[r2SCAN on HSE06 geometries] AlN, Y_Al–Zn_Al pair, charge 0, spin 1/2, about Cs symmetry, nucleus: N with 4 Al at 1.85 to 1.91 Å, 2.85 Å from the atom with the most spin, mean of 2 alike (remark: in a test radical the isotropic part was over 25% off the all-electron value): isotropic ¹⁴N hyperfine coupling a = 1.10 MHz, axial ¹⁴N hyperfine coupling b (A∥ = a + 2b) = 1.45 MHz